Simulation summary

With r2SCAN+rVV10, we obtain for Na2AgTaS4 in I-42m a net magnetization of 0.00 Bohr magnetons per atom.
Calculations on AgLaO3 in Pbcm with DFT (PBE) yield a net magnetization of 0.00 Bohr magnetons per atom.
Calculations on the lithium manganese molybdenum oxide LiMnMo₂O₈ in #12 with r2SCAN+U yield a net magnetization of 0.00 Bohr magnetons per atom.
With DFT (r2SCAN), we obtain for the cesium sodium oxide CsNaO₂ in #59 a net magnetization of 0.00 Bohr magnetons per atom.